First-principles data

According to r²SCAN+rVV10, a free-standing (100) film of 8 cation layers cut from tetragonal (P42/nmc) HfO2 (indexed on a 3.6 × 3.6 × 5.2 Å cell, with 1 × (O replaced by 2 Cl) on each face per 37 Å² cell) (remark: not checked against measurements; it may have no barrier to the lower form; only metastable) has a surface stress σs parallel to the 5.16 Å side of the cell (+ tensile, − compressive) of 0.28 N/m, a diagonal component of the surface stress tensor perpendicular to the 5.16 Å lattice vector (tension taken as positive) of 2.51 N/m and an abs. shear surface stress (along the 5.16 Å cell axis) of 0.36 N/m.